interstitial nitrogen just below the aluminum-terminated (110) surface of Al₃Ti, N coverage 5.7 atoms/nm² (4 per cell), most weakly bound atom at its most stable subsurface site within 2.15 Å of the surface, the rest staying adsorbed by rev-vdW-DF2 → maximum displacement of a substrate atom due to all N atoms in the supercell 0.74 Å, E_strain of the host lattice (whole cell, due to all N atoms) 2.47 eV
TS for H hopping inward at Ni(111) in its ferromagnetic state, Γ_H = 10.5 nm⁻² (5 atoms per cell), only the most weakly bound adatom displaced, between the most stable site 0–2.15 Å deep and the most stable site 2.15–4.3 Å deep by rev-vdW-DF2 → maximum displacement of a substrate atom due to all H atoms in the supercell 0.12 Å, E_strain of the host lattice (whole cell, due to all H atoms) 0.31 eV
N in-diffusion saddle point at the (111)-oriented Pt surface, Γ_N = 10.6 nm⁻² (5 atoms per cell), only the most weakly bound adatom displaced, between the most stable site 0–2.15 Å deep and the most stable site 2.15–4.3 Å deep by rev-vdW-DF2 → maximum displacement of a substrate atom due to all N atoms in the supercell 1.11 Å, E_strain of the host lattice (whole cell, due to all N atoms) 2.80 eV
interstitial oxygen impurity just beneath the (100) face of iridium, O in its lowest-energy position at 2.15–4.3 Å depth, 1.7 atoms nm⁻² by rev-vdW-DF2 (remark: the real surface reconstructs, unlike this one) → largest atomic displacement in the host lattice 0.38 Å, host deformation energy 2.38 eV